{"compound": "Cu3Pd3TiY", "space_group": "Pm, no. 6", "method": "MS-PBEl", "remark": "doubtful: it includes the strain energy of another functional's geometry", "alloy formation enthalpy from the Pmm2 parent compounds YTiPd6 and YTiCu6 [meV/atom]": -31.99}